Calculated properties

Triisobutylaluminium adsorbed on a-Si3N4 with an areal density of 4.3 per nm² for NH2 and 4.3 per nm² for NH (2.33 nm² surface unit cell) was studied in r2SCAN+rVV10 (remark: one patch of a glass that a learned potential made; the slab has a lower form), where its shortest distance from the molecule's Al to the surface's N equals 2.02 Å and its net charge of the adsorbed molecule by Bader charge analysis equals -0.02 e.